With HSE06 hybrid DFT, we obtain for a Sn atom occupying an In lattice site in ordered In₀.₅Al₀.₅P (space group P-4m2) (remark: a lower state may be missing; a charge may not be stable; this method missed its lab check on levels) an emission width at 300 K (hole capture at charge 0) of 0.22 eV. Calculations on Si-Ge bond oxidation in an aqueous medium with ClO⁻ as the oxidant (SiGe represented by a SiH₃-GeH₃ cluster) (oxidation by a one-step mechanism, 1 mol dm⁻³ etchant, 3 explicit water molecules added) with ωB97M-V/SMD//B3LYP-D4 (remark: this method missed its lab check; the change with temperature is unreliable; only the oxidant's O transfer was searched, and its Cl transfer may be much faster; ωB97M-V's barriers for Ge and SiGe are far above those from measured etch rates) yield a Gibbs energy barrier at 80 °C (largest rise from the reactants or any minimum reached first) of 71.9 kJ/mol and a log10 of the Eyring rate per bond in s⁻¹ (80 °C, 1 mol/L of etchant) of 2.2. Calculations on an additional NH on Rh(211) already covered with 9.4 NH/nm² (1.07 nm² surface supercell) with r2SCAN+rVV10//rev-vdW-DF2 (remark: the same calculation in rev-vdW-DF2 missed its lab check on clean surfaces; the slab's lower magnetic state isn't used) yield a formation energy (against NH3(g) and H2(g)) of 1.10 eV and a change in adsorption energy from the clean surface (positive if weaker) of 1.36 eV. With optB86b-vdW on r2SCAN geometries, we obtain for a Fe atom occupying a Si lattice site in rhodium monosilicide (RhSi) (space group Pnma) (chemical-potential range limited by precipitation of the pure elements or by vacancies forming spontaneously, without other compounds as competing phases) (remark: not checked against measurements) a solution energy (Rh-rich, Fe from bulk Fe) of 1.19 eV and a solution energy (Si-rich, Fe from bulk Fe) of 2.75 eV. Calculations on the gas-phase dissociative ionization e⁻ + BMe2(OSiMe3) → BMe2 + OSiMe3⁺ (rearranged) + 2 e⁻ with CCSD(T)//ωB97X-D3(BJ) (remark: not checked against measurements) yield a thermochemical threshold energy at 0 K of 12.51 eV. Calculations on the reaction N-SiH3* + N2H4 → N-SiH2(NHNH2)* + H2 (co-reactant's ligand exchange; following N-H* + SiH3(NiPr2) → N-SiH3* + HNiPr2; the grafted Si is bonded to one NH of the surface) on β-Si3N4(0001) with 6.0 NH2 and 6.0 NH per nm² (1.50 nm² cell) with RPBE//r2SCAN+rVV10 (remark: r2SCAN+rVV10 missed its lab check on barriers; a higher saddle may lie on the way; the saddle covers only a later part of the step) yield an activation barrier (from the adsorbed state) of 1.49 eV and a transition-state energy (relative to the separated reactants) of 1.44 eV. With PBE0-D3(BJ) on r2SCAN+rVV10 geometries, we obtain for the reaction Si-O + CH3OH → Si-OCH3 + H-O of one molecule with one Si-O bond in borophosphosilicate glass (Si₂₈B₆P₄O₇₅, B:P:Si = 3:2:14) (at the bond with the lowest TS energy found) (remark: barely checked against measurements; the glass is a bond-switching model; probably about 0.2 eV too low, to judge by coupled cluster on molecules; a higher saddle may lie on the way) an activation barrier (from the molecule's lowest state beside the bond) of 0.65 eV. Calculations on an In atom (bonded to 5 O; 3.78 Å from the defect) at an O vacancy (charge 0; the missing O was bonded to 2 In and 1 Ga; nearest metals In at 1.7 Å, In at 1.9 Å, Ga at 2.0 Å, In at 3.6 Å and In at 3.8 Å) in amorphous indium gallium oxide with an atomic In:Ga ratio of 2:1 with LAK on r2SCAN geometries (remark: such values missed their lab check, which had only other elements; a learned potential made the glass) yield a quadrupole coupling C_Q of ¹¹⁵In of 282 MHz. Calculations on a surface Ti atom (bonded to 5 N, and to O of the adsorbate; 1.1 Å below the adsorbate-free surface's top heavy atom; one of 3 alike) beside reacted CO2 (turned into CHNO2 (with NH from the slab, on Ti)) on fully NH-covered TiN(111), with NH on the N sites that continue the bulk lattice (adsorbed at an areal density of 1.08/nm²) with r2SCAN ΔSCF on r2SCAN+rVV10 geometries (remark: its lab check passed, but had no case like this; an idealized termination; other products may be lower) yield a core-level Ti 2p3/2 binding-energy shift (relative to the substrate's own line) of 0.15 eV, an initial-state part of the Ti 2p3/2 shift (relative to the substrate's own line) of 0.07 eV and a final-state (screening) part of the Ti 2p3/2 shift (relative to the substrate's own line) of 0.08 eV. With harmonic transition-state theory on rev-vdW-DF2, we obtain for the reaction Ti(CH3)2Cp2* → Ti(CH3)Cp2* + CH3* on Si-terminated C54-TiSi2(111) precovered with 7.7 CH3 per nm² (1.82 nm² surface supercell) (remark: this method missed its lab check on clean surfaces' barriers; the surface itself rearranges; may be too fast, as any rise to the separated fragments isn't counted) a log10 of the forward rate constant in s⁻¹ (200 °C) of 0.5, a log10 of the forward rate constant in s⁻¹ (300 °C) of 2.5, a log10 of the forward rate constant in s⁻¹ (400 °C) of 3.9 and a log10 of the reaction probability per collision from the gas (300 °C, if the layer doesn't block it) of -10.3. Calculations on a defect pair of a C atom occupying an O lattice site and an Al atom occupying a Zr lattice site in m-zirconium(IV) oxide (charge +2, spin 1/2, on the O site with 3 Zr at a mean 2.09 Å, about C1 symmetry, nucleus: O with 1 Al at 1.88 Å and 3 Zr at 2.19 to 2.30 Å, 2.72 Å from the atom with the most spin) with HSE06 hybrid DFT yield an isotropic ¹⁷O hyperfine coupling a of -8.08 MHz, an axial ¹⁷O hyperfine coupling b (A∥ = a + 2b) of -2.23 MHz, a net spin on the atom (in its Voronoi cell) of 0.014 electrons, a net s spin on the atom (in its PAW sphere) of 0.001 electrons and a net p spin on the atom (in its PAW sphere) of 0.009 electrons. Calculations on a surface Hf atom (bonded to 4 O, and to 3 F of the adsorbate; 0.8 Å below the adsorbate-free surface's top heavy atom) beside reacted MoF6 (split into F4Mo (on Hf and O) and 2 × F (on Hf)) on bare m-HfO₂(001) surface (adsorbed at an areal density of 0.95/nm²) with HSE06 ΔSCF on r2SCAN+rVV10 geometries (remark: its lab check passed, but had no case like this; the surface is metastable, as it has a lower form; its calibration, in a metal, may not carry over; other products may be lower; less sure for a transition metal in a compound) yield a core-level Hf 4f7/2 binding energy (from the vacuum level of the adsorbate-free surface, calibrated to one measured line) of 22.42 eV. With optB88-vdW//rev-vdW-DF2, we obtain for the reaction HCl* → Cl* + H* on Ru(0001) precovered with 6.9 Cl per nm² (1.02 nm² cell) (remark: the same calculation in rev-vdW-DF2 missed its lab check on clean surfaces' barriers; the saddle is mainly another motion than the bond's breaking; it binds differently on the clean surface; the clean surface's value is doubtful) an energy of the transition state less that on the clean surface, both relative to the gas of 0.35 eV. Calculations on an O atom (bonded to 2 In and 2 Zn; 2.32 Å from the defect) at interstitial H (charge -1; as a hydroxyl; nearest metals Zn at 2.3 Å, Zn at 2.3 Å, Zn at 2.6 Å, In at 2.6 Å and In at 2.6 Å) in amorphous indium zinc oxide with an atomic In:Zn ratio of 1:5 with HSE06 on r2SCAN geometries (remark: such values missed their lab check; a learned potential made the glass; metals trap two of the electrons, and in HSE06 such forms are almost never as stable as charge +1) yield a quadrupole coupling C_Q of ¹⁷O of 2.34 MHz. Calculations on the reaction Si-N + HCl → Si-Cl + H-N of one molecule with one Si-N bond in amorphous Si₅₂N₅₆H₁₆ (a model of Si-rich SiN:H at 13 at.% H concentration) (site-averaged over 3 representative bonds) with rev-vdW-DF2 on r2SCAN+rVV10 geometries (remark: barely checked against measurements; the glass is a bond-switching model; probably about 0.2 eV too low, to judge by coupled cluster on molecules; many such bonds gave no path; at some sites the attacked bond doesn't fully break; at some sites a higher saddle may lie on the way) yield a transition-state energy (relative to the free gas and the empty glass) of 1.73 eV and an activation barrier (from the molecule's lowest state beside the bond) of 1.51 eV. With r2SCAN-D4/SMD//B3LYP-D4, we obtain for the aqueous cleavage of the Si-O bond of Si(CH3)2-O in the ring Si(CH3)2O(SiH2O)3 (a cluster model of a low-k organosilicate) by acid hydrolysis with H3O⁺ (microsolvated by 3 extra waters, 1 mol/L etchant, associative route) (remark: this method missed its lab check; a structure keeps a stray imaginary mode; probably too high, as the hydronium must stay beside the bond) a Gibbs energy of the intermediate relative to the separated reactants (adduct, 25 °C) of 105.3 kJ/mol. With r2SCAN meta-GGA, we obtain for a defect pair of the C vacancy and an Al atom occupying a Si lattice site in 4H-carborundum (4H, q = -1, C site (4 × Si at 1.88–1.90 Å) + Si site (4 × C at 1.88–1.89 Å)) (remark: the ground state's spin is unsure; the vacancy's electrons may be shared out unevenly) a Bader charge of Si (one atom 2.2 Å from the defect's centre) of 1.53 e, a Bader charge of Si (mean over 2 atoms 2.3 Å from the defect's centre) of 1.92 e, a Bader charge of C (one atom 2.4 Å from the defect's centre) of -2.75 e, a Bader charge of C (mean over 2 atoms 2.5 Å from the defect's centre) of -2.77 e, a Bader charge of C (one atom 3.0 Å from the defect's centre) of -2.76 e and a Bader charge of C (mean over 2 atoms 3.1 Å from the defect's centre) of -2.65 e. With HSE06 on r2SCAN geometries, we obtain for an O atom (bonded to 3 In and 1 Zn; 2.76 Å from the defect) at an O vacancy holding one H (charge +1; as H on metal; the missing O was bonded to 2 In, 1 Ga and 1 Zn; nearest metals Ga at 1.7 Å, In at 2.2 Å, In at 2.3 Å, Zn at 2.7 Å and Ga at 3.2 Å) in amorphous oxide with a metal composition of In:Ga:Zn = 3:1:1 (remark: such values missed their lab check; a learned potential made the glass; includes a lasting rearrangement of the glass) a quadrupole coupling C_Q of ¹⁷O of -2.67 MHz. With r2SCAN ΔSCF on r2SCAN+rVV10 geometries, we obtain for a surface Co atom (bonded to H and 9 Co, and to O of the adsorbate; 0.1 Å above the adsorbate-free surface's top heavy atom) beside the adsorbed product of the step OH* → O* + H* (earlier: OH is adsorbed alone) on bare (0001)-oriented cobalt surface (adsorbed at an areal density of 1.19/nm²) (remark: its calibration, in a metal, may not carry over; the product may have lower forms; about the mean of a spin-split line) a core-level Co 2p3/2 binding energy (from the Fermi level, calibrated to one measured line) of 778.43 eV. With r2SCAN meta-GGA, we obtain for a defect pair of F in an interstitial position and a substitutional C impurity in germanium (Ge) (at the measured lattice, charge +1, Cs symmetry, atom: the defect's C, with 4 Ge as neighbours) an on-site force constant (stiffest axis, with all other atoms held) of 14.1 eV/Å², an on-site force constant (middle axis, with all other atoms held) of 12.0 eV/Å² and an on-site force constant (softest axis, with all other atoms held) of 10.0 eV/Å². With r2SCAN meta-GGA, we obtain for one I atom captured by the Al monovacancy in titanium trialuminide (TiAl₃) (space group I4/mmm) (most favorable of the nonequivalent Al sites, I surrounded by 4 Ti and 8 Al atoms) a vibrational energy ħω of I in the fixed host (lowest of three modes) of 18 meV, a vibrational energy ħω of I in the fixed host (middle of three modes) of 18 meV and a vibrational energy ħω of I in the fixed host (highest of three modes) of 18 meV. Calculations on interstitial H near the interface of SiO2 on Ge(001) (1.0 Å into the amorphous SiO2 from interface 2, bonded to 1 O at charge +1, bonded to 1 O at charge -1) with HISS (remark: one site in one model; shallow levels aren't counted; includes a wider rearrangement of the stack; the H stays a proton, with its electrons on the stack's own atoms) yield a stable charge with the Fermi level at the VBM of Ge of 1 e and a stable charge with the Fermi level at the CBM of Ge of -1 e. With HSE06 hybrid DFT, we obtain for a Ru atom occupying a Sn lattice site in dizinc stannate (Zn₂SnO₄) (space group P4₁22) (remark: less sure for a partly filled d or f shell; the host's gap may be too narrow) a transition level above valence band (+1/0) of 1.72 eV, a transition level below conduction band (+1/0) of 1.59 eV, a transition level above valence band (0/-1) of 3.06 eV and a transition level below conduction band (0/-1) of 0.25 eV. With r2SCAN meta-GGA, we obtain for Mg/Ta co-doped tetragonal HfO₂ (P42/nmc) with 6.25% Mg and 12.5% Ta on the cation sites (zero external stress, random alloy modelled by one Hf₂₆Ta₄Mg₂O₆₄ SQS) (remark: the same calculation in r2SCAN+rVV10 missed its lab check; the tetragonal cell is distorted, and is tetragonal only on average) an energy relative to the polar Pca21 phase of 55.7 meV per formula unit. With r2SCAN meta-GGA, we obtain for a defect pair of the O vacancy and a Si atom occupying a La lattice site in A-lanthanum sesquioxide (charge +1, at a 4-fold site of O, C1 but nearly Cs symmetry, local vibrational mode: the 2nd highest of 3) (remark: its lab check passed, but had no case like this) an isotope shift of the harmonic wavenumber (³⁰Si in place of ²⁸Si at the defect's Si) of -4.1 cm-1. With DD-PBE0 on HSE06 geometries, we obtain for a defect pair of a Ge atom occupying an Al lattice site and a Ga atom occupying an Al lattice site in aluminium nitride (AlN) (charge 0, spin 1/2, about Cs symmetry, nucleus: N with 3 Al at 1.86 to 1.90 Å and 1 Ge at 1.97 Å, 1.97 Å from the atom with the most spin, mean of 2 alike) (remark: this charge is never the stable one) an isotropic ¹⁴N hyperfine coupling a of 79.2 MHz, an axial ¹⁴N hyperfine coupling b (A∥ = a + 2b) of 6.32 MHz, a quadrupole coupling eQVzz/h of ¹⁴N of 1.44 MHz and a net spin on the atom (in its Voronoi cell) of 0.146 electrons. With r2SCAN meta-GGA, we obtain for an In atom (bonded to 6 O; 2.74 Å from the defect) at interstitial H (charge +1; as a hydroxyl; nearest metals Zn at 2.2 Å, In at 2.5 Å, In at 2.7 Å, Zn at 2.8 Å and Zn at 2.9 Å) in amorphous indium zinc oxide with an atomic In:Zn ratio of 1:2 (remark: such values missed their lab check, which had only other elements; a learned potential made the glass) a quadrupole coupling C_Q of ¹¹⁵In of -289 MHz and a field-gradient asymmetry η of 0.81. With ωB97M-V/SMD//B3LYP-D4, we obtain for the aqueous cleavage of the Zr-O bond of ZrF3-OZr(OH)3 (a cluster model of ZrO2) by H3PO4 (3 further explicit waters, etchant at 1 mol/L, a path on which the metal first binds the new group) (remark: this method missed its lab check; includes the metal's uptake of water; the metal may hold too few waters; forms with a further bridge, which can be much lower, were left out) a Gibbs energy of the fourth transition state relative to the separated reactants (Zr-O breaks, 25 °C) of -102.0 kJ/mol and a Gibbs energy of the product complex relative to the separated reactants (25 °C) of -102.6 kJ/mol. With HSE06 on r2SCAN geometries, we obtain for an In atom (neighbours O at 2.07, 2.09, 2.12, 2.27 and 2.28 Å; nearest metal Ga at 2.97 Å; 3.85 Å from the defect) at an O vacancy holding one H (charge 0; as H on metal; the missing O was bonded to 1 In and 2 Ga; nearest metals Ga at 1.7 Å, In at 2.2 Å, Ga at 2.9 Å, Ga at 3.2 Å and Ga at 3.6 Å) in amorphous oxide with a metal composition of In:Ga:Zn = 1:4:1 (remark: not checked against measurements; a learned potential made the glass; it may ionize in a larger cell; this method's Ga and In couplings were 30 to 70% too small in two measured radicals; the isotropic part lacks core polarization; this form is never the stable one in HSE06) an isotropic ¹¹⁵In hyperfine coupling of 75.0 MHz, a principal ¹¹⁵In hyperfine value (smallest in size) of 75.0 MHz, a principal ¹¹⁵In hyperfine value (middle in size) of 75.0 MHz and a principal ¹¹⁵In hyperfine value (largest in size) of 75.0 MHz. Calculations on the reaction TiCl4 → TiCl3* + Cl* (dissociative adsorption) on bare GaN(10-10) (0.99 nm² surface cell) with r2SCAN+rVV10 (remark: other bonds change too; the saddle covers only a later part of the step) yield a Ti-N distance at the transition state (a bond that the reaction forms) of 2.02 Å, a Cl-Ga distance at the transition state (a bond that the reaction forms) of 2.19 Å and a Ti-Cl distance at the transition state (a bond that the reaction breaks) of 3.07 Å. Calculations on the ferromagnetic Ni(111) surface with one top-plane Ni atom replaced by Pt with rev-vdW-DF2 (remark: this method missed its lab check on pure metals) yield a substitution energy (Pt taken from solid Pt, Ni returned to ferromagnetic solid Ni) of -0.51 eV and a segregation energy (from the like site 4.0 Å deep, negative if this site is favored) of -0.40 eV. Calculations on an O atom (bonded to C, and to Cu of the surface; accepting an H bond from O) of intact adsorbed hexafluoroacetylacetone (enol) on bare (100)-oriented copper surface (adsorbed at an areal density of 0.99/nm²) with r2SCAN+rVV10 yield a bond length O-C of 1.32 Å, a bond length O-Cu (to the surface) of 1.98 Å, a hydrogen-bond length from H to its acceptor (accepted from O) of 1.73 Å and a height above the adsorbate-free surface's top heavy atom of 2.0 Å.